First-principles data

diffusion Monte Carlo on cohesion (with LDA's fixed nodes) gives Ba3Sc2F12 (space group P4/mbm) a cohesive energy E_coh from diffusion quantum Monte Carlo of 5.70 eV atom⁻¹.